- Cu3WTi4 (space group No. 123), with the lattice vectors of Ti4WZn3: hybrid DFT (HSE06) density of states within about 0.2 eV of the Fermi energy 0.589 states/eV per atom, DOS spin polarization near EF 3.81 %, largest atomic spin magnetic moment 1.058 μ_B
- WBaO3 (space group No. 221): r²SCAN+SOC density of states within about 0.2 eV of the Fermi energy 0.336 states/eV per atom
- Mg2PdH4 (space group I4/mmm): DFT (r2SCAN) density of states within about 0.2 eV of the Fermi energy 0.115 states/eV per atom
- BaAgBi (space group P-6m2): MS-PBEl density of states within about 0.2 eV of the Fermi energy 0.083 states/eV per atom